First-principles data

crystal; space group; system; functional; remark; isotropic hyperfine interaction a_iso with platinum-195 [MHz]
indium gallium zinc oxide (InGaZnO₄); P2/m, #10; Pt_Ga defect, Ga and Zn ordered in rows, charge +2, spin 1/2, about C1 symmetry, nucleus: Pt with 5 O at 1.85 to 2.03 Å, part of the defect and with the most spin; HSE06; "transition-metal guests' couplings missed their lab check; much of the isotropic part may be the PAW potential's error; the orbital term is left out, and may be large"; -972